First-principles data

L12 YTl3, (111)-oriented surface, 10.8 Å film by LDA => WF 4.1 eV
Sc3Pd2Zn3 [P-62m], (10-10)-oriented surface, 17.9 Å film by r²SCAN+D3(BJ) => WF 3.4 eV
MoCo5 [P-62m], (10-10)-oriented surface, 7.5 Å film by HSEsol => WF 4.6 eV
MgPtPd4 [Cmmm], (010)-oriented surface, 17.4 Å film by SOGGA => WF 5.0 eV
hexagonal palladium monotelluride, (10-10)-oriented surface, 7.2 Å film by SCAN+rVV10 => WF 4.8 eV
BaZnIn3 [I4mm], (100) surface, 7.1 Å film by SCAN+rVV10 => WF 3.7 eV
HfTaN [P4/nmm], (100)-oriented surface, 4.9 Å film by HSE06 => WF 3.1 eV
Ti3TaC2N2 [R-3m], (11-20) surface, 4.6 Å film by r2SCAN => WF 3.7 eV
BaAg2GaSn [P4/nmm], (100)-oriented surface, 9.5 Å film by HSE06 => WF 3.5 eV
Ag4Cu, (001) thin film, about 9 Å thick ({111} on the underlying cubic axes), with Li for the outermost Ag by PBEsol => WF 3.6 eV
ReGaSi [P4/nmm], (110)-oriented surface, 11.2 Å film by mTASK => WF 3.8 eV
NbFe2In [Fm-3m], (110) surface, 6.4 Å film by HSE06 (remark: doubtful: this k-mesh is coarse for a metal) => WF 4.7 eV
ScPdGa, (001) thin film, about 8 Å thick, with Si for the outermost Ga by HSE06 (remark: doubtful) => WF 4.4 eV
Ta8Ag [I4/mmm], (110) surface, 13.6 Å film by r²SCAN+SOC => WF 4.8 eV
Ag3CuAl2, (110) film, about 9 Å thick (on the ordered crystal's own axes), with Au for the outermost Ag by HISS (remark: doubtful) => WF 4.5 eV
NbWS2Te2, atomically thin sheet by PBEsol => WF 4.9 eV
YZrB4 [P6/mmm], (11-20)-oriented surface, 9.6 Å film by r2SCAN => WF 3.3 eV
neptunium monotelluride [Fm-3m], (110)-oriented surface, 4.3 Å film by HSE06 => WF 3.4 eV
BaSrMgPd [R3m], (11-20)-oriented surface, 4.6 Å film by HSE06 => WF 2.4 eV
Zr8Sn [I4/mmm], (110) surface, 13.6 Å film by HSE06 => WF 3.8 eV
TiVFeCo [F-43m], (110)-oriented surface, 6.1 Å film by BEEF-vdW => WF 4.7 eV
PtPd6Ag2 [C2/m], (100) surface, 4.1 Å film by TM => WF 4.7 eV
MnPdNiGa [I-4m2], (100)-oriented surface, 7.6 Å film by MGGAC => WF 4.5 eV
SrNbIr [P4/nmm], (100) surface, 11.3 Å film by HSE06 => WF 3.2 eV